When Mo1 O9 W2 [No. 65] (uniaxially strained by +2% along [100], zero transverse strain) is calculated with PBE (remark: doubtful: the gap is so narrow that the bands may be inverted), the hole mass (harmonic mean over directions) is 1.993 m_e. We ran revTPSS on Al1 Ga2 O6 Sc1 [No. 146] and found that its hole mass (harmonic mean over directions) is 2.051 m_e.